[r²SCAN] Hf2Ti2CN3 (P-3m1): enthalpy of formation = -1.53 eV/atom
[PET-MAD-S 1.6 (machine-learned potential)] trigonal Hf4Al2CF (P-3m1, #164): enthalpy of formation = -0.81 eV/atom
[PET-MAD-S 1.6 (machine-learned potential)] hexagonal YGaAlN3 (P63mc, #186): enthalpy of formation = -1.14 eV/atom
[HSE06] tetragonal WRh (P4/mmm, #123) (remark: doubtful: it includes the strain energy of another functional's geometry): enthalpy of formation = -0.23 eV/atom
[r²SCAN] orthorhombic Mg6ZnAl (Amm2, #38): enthalpy of formation = 0.02 eV/atom
[PBEsol+D3(BJ)-ATM] cubic NaBaIrH6 (F-43m, #216): enthalpy of formation = -0.58 eV/atom
[PBEsol] Zr8AlIn (P4/m): enthalpy of formation = -0.19 eV/atom
[vdW-DF3-opt1] monoclinic GaAl3PAs3 (Cm, #8) (remark: doubtful: it includes the strain energy of another functional's geometry): enthalpy of formation = -0.48 eV/atom
[optB88-vdW] tetragonal TiWRu4Al2 (P4/mmm, #123): enthalpy of formation = -0.65 eV/atom
[HSE06] tetragonal BeCu2SiS4 (I-42m, #121): enthalpy of formation = -0.71 eV/atom
[PBEsol] rhombohedral Ca2CuB (R3m, #160): enthalpy of formation = 0.04 eV/atom
[vdW-DF-C09] cubic TiOsIn2 (F-43m, #216) (remark: doubtful: it includes the strain energy of another functional's geometry): enthalpy of formation = 0.16 eV/atom
[AM05] CaRuNiGa2 (I-4m2): enthalpy of formation = -0.35 eV/atom
[HSE06] Pb7Si (P-43m) (remark: doubtful: it includes the strain energy of another functional's geometry): enthalpy of formation = 0.31 eV/atom
[HSE06] CaScLi2Ga2 (P-3m1): enthalpy of formation = -0.36 eV/atom
[SCAN] trigonal SrAg2Te2 (P-3m1, #164): enthalpy of formation = -0.81 eV/atom
[r²SCAN+D3(BJ)] rhombohedral LaScO3 (R3c, #161): enthalpy of formation = -3.87 eV/atom
[r²SCAN-L] monoclinic Zr4Fe2Ni2Bi3Sb (C2, #5) (remark: doubtful: it includes the strain energy of another functional's geometry): enthalpy of formation = -0.42 eV/atom
[r²SCAN] trigonal Ca2ScS3 (P-3m1, #164): enthalpy of formation = -2.33 eV/atom
[r²SCAN] tetragonal BaSrCuO2Se (I4/mmm, #139): enthalpy of formation = -2.03 eV/atom
[r²SCAN] trigonal AlSiP (P3m1, #156): enthalpy of formation = -0.44 eV/atom
[r²SCAN] trigonal TiTaMoRu3 (P3m1, #156): enthalpy of formation = -0.28 eV/atom
[optB88-vdW] monoclinic In3Y2SbTe6 (Cm, #8) (remark: doubtful: it includes the strain energy of another functional's geometry): enthalpy of formation = -0.72 eV/atom
[LDA] tetragonal PtNi5Sn2 (I4/mmm, #139): enthalpy of formation = -0.27 eV/atom
[PBEsol] La2AlGa (Amm2): enthalpy of formation = -0.46 eV/atom
[r²SCAN] triclinic BeCdGeSO3 (P1, #1): enthalpy of formation = -1.70 eV/atom
[r²SCAN+rVV10] trigonal ZrSn2SSe5 (P3m1, #156): enthalpy of formation = -0.84 eV/atom
[PBEsol] tetragonal Au2AgZn (P4/mmm, #123): enthalpy of formation = -0.15 eV/atom
[BEEF-vdW] trigonal LaSn2Ge2 (P-3m1, #164): enthalpy of formation = -0.27 eV/atom
[r²SCAN] CsLiSe (P42/mmc): enthalpy of formation = -0.90 eV/atom
[r²SCAN] tetragonal TaRuNiAl (P4mm, #99): enthalpy of formation = -0.48 eV/atom
[rVV10] trigonal ScSiTe3 (P-31m, #162): enthalpy of formation = -0.64 eV/atom